wurtzite GaN, Li(Ga) defect, charge +1, spin 3/2, about Cs symmetry, nucleus: Ga with 4 N at 1.92 to 1.96 Å, 3.84 Å from the atom with the most spin, mean of 3 alike
functional: HSE06
remark: a lower, rearranged state exists; the ground state is unsure; the isotropic part lacks core polarization
isotropic ⁶⁹Ga hyperfine coupling a: -12.2 MHz
axial ⁶⁹Ga hyperfine coupling b (A∥ = a + 2b): 0.61 MHz